First-principles data

Formula	Symmetry	System	Functional	Remark	Result
InGaZnO4 in the amorphous phase	-	O atom (neighbours Ga at 1.85 Å (which has 4 O), Ga at 1.89 Å (4 O), Zn at 1.93 Å (4 O); 3.27 Å from the defect) at an O vacancy (charge +2; the missing O was bonded to 2 In and 1 Zn; nearest metals In at 2.2 Å, Ga at 2.4 Å, Zn at 2.7 Å, Ga at 3.0 Å and In at 3.0 Å)	LAK on r²SCAN geometries	such values missed their lab check; a learned potential made the glass	nuclear quadrupole coupling constant C_Q of ¹⁷O 5.11 MHz; asymmetry ηQ of the quadrupole coupling tensor 0.76
the gas-phase dissociative ionization e⁻ + SnMe3(iPr) → SnMe2(iPr)⁺ + CH3 + 2 e⁻	-	-	B2GP-PLYP-D3(BJ)//ωB97X-D3(BJ)	not checked against measurements	thermochemical threshold at 0 K 9.09 eV
gas-phase reaction Ag(NEtMe) → Ag(NHMe) + C2H4	-	-	transition-state theory on CCSD(T)//PBE0-D3(BJ)	not checked against measurements	log10 k_uni (s⁻¹) in the high-pressure limit at 200 °C -9.6; log10 k_uni (s⁻¹) in the high-pressure limit at 300 °C -5.6; log10 k_uni (s⁻¹) in the high-pressure limit at 400 °C -2.8
polar-face SiO2/4H-SiC interface model 4	-	O atom (bonded to 1 H at 1.01 Å and 2 Si at 1.76 to 1.77 Å; 3.2 Å from the defect's centre; 0.9 Å into the amorphous SiO2 from the interface at the Si face (0001) of 4H-SiC) at a regular C-C bond (charge +2; 1.2 Å into the 4H-SiC from the interface at the Si face (0001) of 4H-SiC) in a stack	PBEsol ΔSCF on HSE06 geometries	atoms' shifts narrowly missed their lab check; one small model of the interface; a bond of the stack has broken	O 1s CLS vs. the same atom with the defect absent 3.23 eV; ΔEB^initial(O 1s) vs. the same atom without the defect 3.14 eV; final-state contribution to the O 1s core-level shift relative to the same atom without the defect 0.09 eV
single Cu adatom on Mo(110) with Cr in a quarter of its top layer	-	-	DFT (PBEsol)	the added element's arrangement is assumed	nearest-neighbour distance to Cr at the preferred adsorption site 2.36 angstrom; perpendicular height over the clean surface's highest atom, in the most favorable site 1.71 angstrom; Bader charge at the lowest-energy site -0.30 e; magnitude of the adatom's Hirshfeld magnetic moment (spin only) at the lowest-energy site 0.00 Bohr magnetons
wurtzite BeO	-	boron replacing beryllium, direction-averaged, q = +1, n_def = 1e20 cm⁻³, carrier-phonon scattering not included	r²SCAN + T-matrix and Boltzmann transport	this method missed its lab check on dopants that give free carriers; the defect's scattering is probably a little low	phonon thermal conductivity at 300 K with mean free paths limited to 20 nm by boundary scattering 48.4 W/m-K; phonon thermal conductivity at 300 K with mean free paths limited to 100 nm by boundary scattering 118 W/m-K; phonon thermal conductivity at 300 K with mean free paths limited to 1000 nm by boundary scattering 205 W/m-K
second transition state in the aqueous cleavage of the Ga-As bond of Ga(OH)2(H2O)-AsH2 (a cluster model of GaAs) by acid hydrolysis with H3O⁺	-	1 further explicit water, etchant at 1 mol/L, hydrolysis; at this point: Ga-As breaks	ωB97M-V/SMD//B3LYP-D4	the vibrations don't confirm a saddle	Wiberg bond order between the central Ga and the leaving As 0.11; net atomic charge of the gallium centre from intrinsic atomic orbitals 1.40 e; IAO charge on the leaving As 0.14 e
RuAl6	Cmcm	r2SCAN structure, axes b < a < c	r²SCAN with spin–orbit coupling + Boltzmann transport with a constant relaxation time	the same calculation in r2SCAN missed its lab check on Hall coefficients for a constant mean free path; a component's sign depends on the scattering that is assumed; so anisotropic that a polycrystal's value can lie far from the mean	ordinary RH (B ∥ a, B → 0, 295 K) 0.759 ×10⁻¹⁰ m³/C; ordinary Hall effect (OHE) coefficient in a weak b-axis magnetic field at 295 K (negative for electrons) 9.83 ×10⁻¹⁰ m³/C; ordinary Hall resistivity per unit field ρH/B at 295 K for weak B along c (negative for electron-like conduction) 21.4 ×10⁻¹⁰ m³/C; ordinary Hall coefficient R0 in the weak-field limit at 295 K, averaged over directions (negative for electron-like carriers) 10.6 ×10⁻¹⁰ m³/C
amorphous Ga-Zn mixed oxide with a molar Ga-to-Zn ratio of 2:1	-	O atom (bonded to 2 Ga and 1 Zn; 3.55 Å from the defect) at an O vacancy (charge +2; the missing O was bonded to 3 Ga; nearest metals Ga at 2.0 Å, Ga at 2.2 Å, Ga at 2.4 Å, Zn at 3.1 Å and Ga at 3.1 Å)	DFT (r2SCAN)	not checked against measurements; a learned potential made the glass; without the cell's charged background, about 0.2 eV higher per unit of positive charge; with the core hole its sign may differ	initial-state O 1s core-level binding energy shift relative to the O average in the defect-free film 0.02 eV; O 1s binding energy shift without final-state effects, relative to the same atom in the absence of the defect -0.03 eV
a free-standing (100) film of 6 cation layers cut from monoclinic (P21/c) HfO2	-	1×2 cell, bare	HSE06 on r²SCAN+rVV10 geometries	not checked against measurements	surface energy σ (mean of both faces) 1.82 J m-2; energy above the bulk monoclinic (P21/c) polymorph 515.5 meV per cation; vacuum-level difference ΔE_vac between the two sides (absolute value) 0.00 eV
N-doped tetragonal (P42/nmc) ZrO2 with N on 3.12% of anion sites and charge-compensating O vacancies on 1.56% of O sites	-	constrained to polar-phase (001) (ε_biaxial = -2%), own most stable orientation, Zr32O61N2 per cell	r²SCAN+rVV10	-	cell volume normalized per cation site 33.30 Å³; in-plane film stress, averaged over the two in-plane directions (tensile > 0) -2.9 GPa
dissociation of adsorbed CCHCHCHC into adsorbed CHCHC and CHC on the Al-terminated Al3Ti(110) surface	-	-	harmonic transition-state theory on rev-vdW-DF2	this method missed its lab check on barriers	log10 of the forward rate constant in s⁻¹ at 200 °C 0.8; log10 of the forward rate constant in s⁻¹ at 300 °C 2.9; log10 of the forward rate constant in s⁻¹ at 400 °C 4.4; log10 of the backward rate constant in site⁻¹ s⁻¹ at 300 °C and unit coverages 5.8
diamond (C)	-	substitutional chlorine dopant, charge 0, spin 3/2, about C2v symmetry, nucleus: C with 4 C at 1.52 to 1.55 Å, 4.58 Å from the atom with the most spin, mean of 2 alike	DD-PBE0 on HSE06 geometries	the ground state is unsure	isotropic HFCC for ¹³C 10.7 MHz; ¹³C anisotropic hyperfine parameter b (A∥ = a + 2b) 0.90 MHz; Voronoi atomic spin population ρ 0.025 electrons
amorphous In-Ga-Zn-O (In:Ga:Zn = 5:1:6)	-	In atom (neighbours O at 2.03, 2.07, 2.09 and 2.10 Å; nearest metal Zn at 3.23 Å; 2.64 Å from the defect) at interstitial H (charge +1; as a hydroxyl; nearest metals Zn at 2.5 Å, Zn at 2.6 Å, In at 2.6 Å, In at 2.6 Å and In at 2.8 Å)	LAK on r²SCAN geometries	such values missed their lab check, which had only other elements; a learned potential made the glass	¹¹⁵In C_Q -143 MHz; asymmetry ηQ of the quadrupole coupling tensor 0.64
Cl-covered Ir(111) at a coverage of 7.9 Cl atoms/nm², starting from the clean surface	-	reaction HCl(g) → Cl(surface) + 1/2 H2(g), lateral cell area of 0.76 nm²	r²SCAN+rVV10	this method missed its lab check	mean ΔE_rxn from zero up to this coverage -0.91 eV
amorphous Ga-Zn mixed oxide with a molar Ga-to-Zn ratio of 1:5	-	Zn atom (neighbours O at 1.89, 1.98, 1.99 and 2.04 Å; nearest metal Zn at 2.90 Å; 3.47 Å from the defect) at interstitial H (charge 0; as H on metal; nearest metals Zn at 1.7 Å, Zn at 1.8 Å, Zn at 3.1 Å, Zn at 3.3 Å and Ga at 3.3 Å)	LAK on r²SCAN geometries	a learned potential made the glass; the structure isn't a minimum in HSE06; this form is never the stable one in HSE06	integrated s spin density within the atom's PAW sphere -0.002 electrons; p component of the local spin magnetization in the PAW sphere -0.002 electrons; d-orbital spin population in the atom's PAW sphere 0.011 electrons